compound	symmetry	case	theory	remark	effective mass of electrons [mₑ]
YScB2O6	R-3, rhombohedral	+3% equibiaxial strain in (0001)	GGA-PBE	-	1.69
Ga5YN6	P3m1, trigonal	-	LDA	-	0.17
InAl3N4	Cm, monoclinic	-	r²SCAN	-	0.26
HfTiS6	-	2D slab	GGA-PBE	-	0.59
Sc2InGaO6	R3, rhombohedral	+1.5% biaxial strain parallel to (0001), zero out-of-plane strain	PW91	-	0.42
Al6P3As2Sb	Cm	-	r²SCAN	doubtful	0.33
Ba2HfPbO6	P4/mmm, tetragonal	-	GGA-PBEsol	-	0.19
Mg5ZnO6	P31m	+3% biaxial strain in the (10-10) plane	GGA-PBEsol	-	0.31
PbSiO3	R32	-	GGA-PBE	-	0.35
W2Mo2S3Se5	Pm, monoclinic	+2.4% biaxial strain parallel to (001), zero out-of-plane strain	PBE+D3(BJ)	doubtful	0.58
Pb2ZrTiO6	P4/mmm, tetragonal	-	GGA-PBE	doubtful	0.76
stannite Cu2CdSiTe4	I-42m	-	GGA-PBEsol	doubtful	0.05